Task: estimate the BEEF-vdW result for the (10-10) surface plane of rhombohedral ScLa2 [R32] (t_film = 7.1 Å) (remark: doubtful: it includes the strain energy of another functional's geometry).
Answer: surface energy 0.89 J/m^2

Q: What does r2SCAN give for a substitutional Au impurity at the Cu site (Au_Cu) in orthorhombic Al3Cu2NiScY2 [Amm2] (1 of 8 replaced)?
A: The substitutional energy is -1.11 eV.

Task: estimate the PET-OMat-S (machine-learned potential) result for Co6Pd [I4/mmm].
Answer: G_VRH 90.38 GPa, aggregate Young's modulus Y (VRH) 226.9 GPa, elastic constant C11 304.6 GPa, elastic constant C12 46.72 GPa, elastic constant C13 121.8 GPa and elastic constant C33 204.2 GPa

Q: What does EAM (force field) give for trigonal Cu7Ni2 [P-31m]?
A: The bulk modulus B is 148 GPa.

Q: What does PBEsol+DMFT give for Sn substituting for V (site 1 of 2) in V2NbMoTe8 [Pmm2] (1 in 4)?
A: The largest screened d-shell local moment in the paramagnetic phase is 1.332 μ_B and the largest instantaneous d-electron local moment is 2.237 μ_B.

Q: What does HSE06 give for a substitutional Hg impurity at the Ga site (Hg_Ga) in tetragonal GaAg2BSe4 [I-4] (1 of 4 replaced) (remark: doubtful: it includes the strain energy of another functional's geometry)?
A: The substitutional energy is 2.19 eV.

Task: estimate the HSE06 result for a substitutional Ag impurity at the Pt site (Ag_Pt) (site 4 of 4) in rhombohedral Pt4Ti4Ge3Si [R3m] (1 of 12 replaced).
Answer: calculated HOMO-LUMO gap 0.000 eV

Q: What does r2SCAN give for a neutral native O interstitial (O_i) in tetragonal AlWBa2O6 [I4/mmm] (supercell size: 30 atoms, reference: pure elements)?
A: The energy of formation is 4.14 eV.

Task: estimate the r2SCAN result for orthorhombic ZnAu2GeS4 [Pmn2_1].
Answer: calculated density 6.282 g/cc, average distance from each atom to its closest neighbor 2.276 Å, cell parameter a 7.527 Å, length of lattice vector b 7.152 Å, c 6.483 Å and mean Zn–neighbor distance (6 nearest neighbors) 2.593 Å

Q: What does r2SCAN+rVV10 give for WCoRh [Imm2]?
A: The magnetic moment is 0.49 μB/atom.

Task: estimate the HSE06+D3(BJ) result for a neutral Se vacancy (V_Se) (site 4 of 7) in triclinic Sn3Zr2S3Se7 [P1] (supercell size: 30 atoms, reference: pure elements) (remark: doubtful: it includes the strain energy of another functional's geometry).
Answer: energy of formation 1.41 eV

Q: What does HSE06 give for a substitutional Zn impurity at the Ag site (Zn_Ag) (6-fold site) in monoclinic AgTeO3 [P2_1/m] (1 of 8 replaced)?
A: The calculated widest band gap in the vicinity of the Fermi level is 2.035 eV and the calculated HOMO-LUMO gap is 0.000 eV.

Task: estimate the optB88-vdW result for the (100) surface plane of tetragonal SnPtRuSc [I-4m2] (t_film = 6.4 Å) (remark: doubtful: it includes the strain energy of another functional's geometry).
Answer: surface energy 1.59 J/m^2

Q: What does OFR2 give for monoclinic ScS3 [P2_1/m] (remark: doubtful)?
A: The density of states within about 0.4 eV of the Fermi energy is 0.181 states/eV per atom.

Task: estimate the HSE06 result for cubic Zn2Zr3O [P4_132] (remark: doubtful: it includes the strain energy of another functional's geometry).
Answer: ΔH_f -1.06 eV per atom

Task: estimate the PBEsol result for the (110) surface plane of tetragonal Au2PtMg3 [P4/mmm] (t_film = 6.7 Å).
Answer: calculated energy band gap 0.00 eV